Computed values

When Nb2WTiO8 in Cmmm is calculated with PBEsol (remark: without LO-TO splitting), the top zone-centre optical mode is 688 cm^-1.
When Cu₈Ge(100) in I4/mmm, tetragonal (15.3 Å thick) is calculated with r2SCAN+SOC, the calculated energy gap is 0.00 eV.
We ran LDA on NiSnY(101̄0) in P6̄2m, hexagonal (18.7 Å thick) and found that its electronic density of states near the Fermi level (within about 0.2 eV) is 0.584 states/eV per atom.
When HfTeHI in R3m is calculated with LDA, the directionally averaged hole effective mass (harmonic mean) is 0.574 mₑ.
We ran r2SCAN on CaO₆Ru₂(112̄0) in P3̄1m, trigonal (7.8 Å thick) and found that its specific surface energy is 0.91 J/m².
We ran GAM on AlCuTi in Amm2, orthorhombic and found that its electronic density of states near the Fermi level (within about 0.4 eV) is 0.951 states/eV per atom, its spin polarization ratio near the Fermi energy is -1.62 % and its highest spin moment of any atom is 0.681 μB.
When Ge₂Hf₂Ni in C2/m, monoclinic is calculated with LDA, the electronic density of states near the Fermi level (within about 0.2 eV) is 0.507 states/eV per atom.
When a neutral Al-on-Si antisite defect (AlSi) (4-fold site) in AlNi₄Si₃Y₂ in P4̄m2, tetragonal (supercell size: 30 atoms) is calculated with PBEsol+DMFT, the maximum PM-phase persistent d-shell moment is 0.072 μB and the highest instantaneous on-site magnetic moment of the d electrons is 0.981 μB.